Q: What does MS0 give for Co substituting for Pt in Pt2Si [I4/mmm] (1 in 16) (remark: doubtful: the cell's symmetry or starting geometry may have kept it from a lower structure)?
A: The substitution energy is 0.6 eV.

Q: What does HSE give for ruthenium substituting for rhodium (RuRh) in RhCaGe2 [C2/m] (site fraction 1/8)?
A: The substitution energy is 1.2 eV.